Computed values

PBEsol ΔSCF on r2SCAN+rVV10 geometries predicts that a surface Si atom (bonded to 2 Si, and to F and N of the adsorbate; 0.5 Å above the adsorbate-free surface's top heavy atom) beside reacted NF3 (split into F2N (on Si) and F (on Si)) on (111) face of silicon whose topmost atoms each carry a single hydrogen atom (0.87 nm⁻² coverage) (remark: other products may be lower) has an E$_{B}$(Si 2p3/2) (adsorbate-free surface E$_{vac}$ = 0, calibrated to one experimental line) of 105.66 eV and a silicon 2p3/2 core-electron binding energy shift (ΔCEBE) from the same level in the substrate of 1.53 eV.
r2SCAN ΔSCF on r2SCAN+rVV10 geometries gives a surface Si atom (bonded to 4 O; 3.0 Å below the surface's top heavy atom; one of 4 alike) of (101) surface of α-cristobalite SiO$_{2}$ with NH$_{2}$ at a coverage of 4.9 nm⁻² (remark: its lab check passed, but had no case like this; one of several forms of this termination; the surface is metastable, as it has a lower form) a Si 2p3/2 binding energy (referenced to the vacuum level, calibrated to one measured line) of 106.97 eV.